DFT results

compound & case & theory & remark & result \\
\hline
undercoordinated Si atom with three C neighbours near the interface of 4H-SiC/SiO2 on the polar faces of the 4H-SiC & 0.8 Å into the 4H-SiC from interface 1, the Si face, (0001), of 4H-SiC against SiO2, total charge 0, reaction: Si• + HF → Si-F + H & hybrid DFT (HSE06) & one path at one site in one model; the released atom ends up bonded, not free; more than one step, with one saddle converged; not checked against measurements & activation energy of the forward reaction 1.30 eV; reverse energy barrier 2.89 eV \\
an N dangling bond (backed by two Si) near the interface of nitrided SiO2 on Si(001) & 1.9 Å into the amorphous SiO2 from interface 2, total charge 0, reaction: N-H → bare N + H on a nearby anion & hybrid DFT (HSE06) & one path at one site in one model; not checked against measurements & activation energy of the forward reaction 3.12 eV; reverse energy barrier 0.65 eV; reaction energy 2.48 eV \\